| compound | symmetry | system | method | remark | result |
|---|---|---|---|---|---|
| Zn₂LaMgGe₂ | P3̄m1 | - | GGA-PBEsol | - | ρ0λ along c 30.41 10⁻¹⁶ Ω m² |
| HgP₂ | P6₃/mmc | pressure: 4 GPa | r2SCAN+D3(BJ) | without LO-TO splitting | highest optical phonon frequency at Γ 533 cm-1 |